{"formula": "tetragonal IrPt5Sn2", "sg": "No. 107", "xc": "r²SCAN", "cell volume per atom [Å^3/atom]": 16.2}
{"formula": "CdSnCl6", "sg": "R-3", "case": "(0001) surface", "xc": "r2SCAN+rVV10", "surface energy [J/m²]": 0.16}